First-principles data

* a Σ11(113) grain boundary in Cu: PET-MAD (a learned potential, grain ang: 20, relaxed ang: 12) grain boundary energy 0.345 J m-2, excess volume Vex 0.135 Å
* Si hopping along Si³⁺-O-C(for Si⁴⁺) at a Si(110)/SiO2 interface, model A (across 18: Si-O-Si 143°): PET-MAD (a learned potential) reaction energy of the hop -1.53 eV, migration barrier height ΔEm 0.865 eV
* (11-21) grain boundary in ruthenium containing a monovacancy at its compressed site: LDA (SIESTA, on a learned potential's structure, single-ζ) specific resistance γR 0.6327 fΩ m²
* Σ5(310) Cu grain boundary with O at interstitial sites 1 and 2: PET-MAD (a learned potential, grain ang: 16, relaxed ang: 12) segregation energy per defect -1.19 eV, grain boundary energy -0.943 J m-2, excess volume Vex 1.11 Å
* Sb for Si in plane 5 (site 2, with 2 Ge and 2 Si as neighbours) at a contact of amorphous Ti0.50(Si,Ge)0.50 on Si0.5Ge0.5, sample 2: PET-MAD (a learned potential, unrelaxed) dopant segregation energy referenced to the bulk -0.00047 eV
* oxygen on a -1.3% strained osmium (0001) surface with a layer of ruthenium just beneath the top atomic layer: r2SCAN (VASP) adsorption energy of oxygen at a coverage of 1/4 ML -2.55 eV, differential adsorption energy of oxygen on going from 1/4 to 1/2 monolayer -2.18 eV, work function change at 1/4 ML 0.07 eV, vertical vibrational frequency of oxygen at a coverage of 1/4 monolayer 528 1/cm
* S_Si at the a-Ti0.50Si0.50/Si contact (sample 26, plane 2, site 2, neighbours: 1 Ti, 4 Si): a tunnelling model on HSE06 with spin–orbit coupling log₁₀[ρc/(Ω cm²)] -9.36
* O-doped Ru (20-21) GB (interstitial site 1): DFT (r2SCAN) segregation energy per defect -1.24 eV, grain boundary energy 0.186 J m-2, excess volume Vex 0.386 Å, specific resistance γR 0.823 fΩ m²
* SiHCl insertion into H3Si-Cl: MP2 (Psi4, basis: jun-cc-pV(Q+d)Z) insertion barrier height 4.88 kJ/mol, net energy change from reactants to products -202.39 kJ/mol
* Co Σ5(310) grain boundary co-doped with one B atom in void 1 and one S atom in place of Co at the roomy site: PET-OMATPES (a learned potential) segregation energy per defect -1.50 eV, grain boundary energy -1.01 J m-2, excess volume Vex 1.37 Å
* substitutional phosphorus on silicon site 1 of the film, surrounded by 2 Ge and 2 Si atoms, in sample 11 of an amorphous Ti0.50(Si,Ge)0.50 contact to Si0.5Ge0.5: HSE06 with spin–orbit coupling dopant segregation energy referenced to the bulk -1.13 eV, change in electron Schottky barrier height -0.162 eV
* Σ = 5 (310) molybdenum grain boundary with sulfur segregated to the tight substitutional site: r2SCAN (our DFT code, relaxing) segregation energy per defect -2.78 eV, excess volume Vex 0.790 Å, specific resistance γR 1.434 fΩ m²
* B hopping along C(for Si⁰)-Si³⁺-O at a Si(110)/SiO2 interface, model A (entry 34: Si-Si 2.42 Å, Si-O-Si 143°) at -1.2% strain with charge +1: PET-MAD (a learned potential) reaction energy of the hop 1.81 eV, migration barrier height ΔEm 2.79 eV
* 2-fold supercell of the Σ11(113) copper grain boundary with carbon segregated to interstices 1 and 3: PET-MAD (a learned potential) segregation energy per defect -0.657 eV, grain boundary energy -0.647 J m-2, excess volume Vex 0.781 Å
* In for Si in plane 2 (site 3, with 4 Si as neighbours) at a contact of amorphous Ti0.33Si0.67 on Si, sample 3: PET-MAD (a learned potential, unrelaxed) dopant segregation energy referenced to the bulk -0.194 eV
* O/W(110) adsorption system: BEEF-vdW (VASP) adsorption energy of oxygen at a coverage of 1/4 ML -4.05 eV, differential adsorption energy of oxygen on going from 1/4 to 1/2 monolayer -3.91 eV, oxygen adsorption energy for the coverage step from 1/2 to 1 ML -3.39 eV, work function change at 1/4 ML 0.10 eV, vertical vibrational frequency of oxygen at a coverage of 1/4 monolayer 505 1/cm
* B_Ge at the a-Ti0.33(Si,Ge)0.67/Si0.5Ge0.5 interface (layer 2, site 4, neighbors: 1 Ti + 3 Ge + 1 Si, sample 4): r2SCAN (VASP, relaxed) dopant segregation energy referenced to the bulk -0.674 eV, change in electron Schottky barrier height 0.267 eV, volume increase due to the dopant -11.9 Å3
* P hopping along Si⁰-Si¹⁺-O at a thick Si(001)/SiO2 interface, model D (entry 38: Si-Si 2.33 Å, Si-O-Si 145°) at -3.0% strain: HSE06 (CP2K, on a learned potential's structure) defect formation energy E_form, taking the atom in crystalline silicon as the reference 2.85 eV, reaction energy of the hop -0.428 eV
* Σ13(510) molybdenum grain boundary: r2SCAN (our DFT code, on a learned potential's structure, transmission mesh ang: 180) specific resistance γR 0.5673 fΩ m²
* Cu Σ7(123) GB doped with S at both interstitial site 1 and the tight substitutional site: PET-MAD (a learned potential) segregation energy per defect -0.964 eV, excess volume Vex 1.63 Å
* selenium dopant replacing silicon at site 4 of atomic plane 3 (coordinated by 4 Si) at the interface between silicon and amorphous Ti0.50Si0.50, sample 14: HSE06 with spin–orbit coupling dopant segregation energy referenced to the bulk -1.87 eV, change in electron Schottky barrier height -0.357 eV
* surface oxygen on a monolayer Pt film on Ir(111) after 10 × 10⁻⁶ Torr·s of O2 at 450 K: kinetic Monte Carlo on r2SCAN (VASP) O coverage 0.00 ML
* -4.5%-strained aluminum (111) surface with adsorbed O atoms: HSE06 (our DFT code, free layers: 2, k points: 12, layers: 7) adsorption energy of oxygen at a coverage of 1/4 ML -4.21 eV, differential adsorption energy of oxygen on going from 1/4 to 1/2 monolayer -4.39 eV, oxygen adsorption energy for the coverage step from 1/2 to 1 ML -4.59 eV, work function change at 1/4 ML 0.11 eV
* Mo Σ3(112) GB with interstitial B at site 1: PET-MAD (a learned potential) segregation energy per defect -1.40 eV, grain boundary energy -1.24 J m-2, excess volume Vex 0.500 Å
* C for Si in the film (site 1, with 6 Ti and 2 Si as neighbours) at a contact of amorphous Ti0.50Si0.50 on Si, sample 11: a tunnelling model on HSE06 with spin–orbit coupling (our DFT code) log₁₀[ρc/(Ω cm²)] -9.09
* O2 on Os(0001) subjected to -4% strain in the presence of 1/2 ML of O adatoms: r2SCAN (VASP) activation energy for O2 dissociation 0.26 eV, O2 adsorption energy (dissociative) -2.66 eV, Φ before O2 adsorption 5.86 eV
* oxygen on a monolayer of Al on Mo on V(110): PET-MAD (a learned potential) adsorption energy of oxygen at a coverage of 1/4 ML -5.12 eV, differential adsorption energy of oxygen on going from 1/4 to 1/2 monolayer -4.96 eV, oxygen adsorption energy for the coverage step from 1/2 to 1 ML -5.82 eV, vertical vibrational frequency of oxygen at a coverage of 1/4 monolayer 409 1/cm
* S for Ge in plane 4 (site 3, with 1 Ge and 3 Si as neighbours) at a contact of amorphous Ti0.50(Si,Ge)0.50 on Si0.5Ge0.5, sample 2: PET-MAD (a learned potential, unrelaxed) dopant segregation energy referenced to the bulk -0.223 eV
* Al jump between two O neighbors of Si⁴⁺ in Si(111)/SiO2 interface model A (site 2, Si-O-Si bond angles of 117° and 120°): PET-MAD (a learned potential) defect formation energy E_form, taking the atom in crystalline silicon as the reference 2.39 eV, reaction energy of the hop 0.368 eV
* oxygen on Ni_ML/Cu(111): PET-MAD (a learned potential) adsorption energy of oxygen at a coverage of 1/4 ML -3.90 eV, differential adsorption energy of oxygen on going from 1/4 to 1/2 monolayer -2.92 eV, oxygen adsorption energy for the coverage step from 1/2 to 1 ML -1.24 eV, vertical vibrational frequency of oxygen at a coverage of 1/4 monolayer 513 1/cm
* a Σ3(112) grain boundary in W with C in hole 1 and B in hole 3 and S for its roomy atom, in a 2-fold cell: LDA (CP2K, on a learned potential's structure) specific resistance γR 1.573 fΩ m²
* S for Ge in the film (site 9, with 6 Ti and 2 Ge as neighbours) at a contact of amorphous Ti0.50Ge0.50 on Ge, sample 2: r2SCAN (VASP, relaxed) dopant segregation energy referenced to the bulk -2.43 eV, change in electron Schottky barrier height 0.0092 eV, volume increase due to the dopant -1.39 Å3